ScIr2Ga4 (R-3m, No. 166) was studied in LDA (remark: doubtful: it includes the strain energy of another functional's geometry), where its formation energy equals -0.64 eV per atom.

Sc3Ni3LiZn2Al3 (Imm2) was studied in optB88-vdW (remark: doubtful: it includes the strain energy of another functional's geometry), where its formation energy equals -0.51 eV per atom.

BaSrMgGa2As4 (Cm) was studied in OFR2 (remark: doubtful: it includes the strain energy of another functional's geometry), where its formation energy equals -0.78 eV per atom.

Within LDA, Pb2TeS (Pmmm, No. 47) is found to have a formation energy of -0.45 eV per atom.

Within PBEsol, VCoGe (Pnma, No. 62) is found to have a formation energy of -0.38 eV per atom.

La2YSn (P4/mmm, No. 123) was studied in r²SCAN+SOC (remark: doubtful: it includes the strain energy of another functional's geometry), where its formation energy equals -0.52 eV per atom.

Within r2SCAN, YAgTiS4 (Imma, No. 74) is found to have a formation energy of -1.53 eV per atom.

CuCoAl (P-62m, No. 189) was studied in MACE-MPA-0 (machine-learned potential), where its formation energy equals -0.12 eV per atom.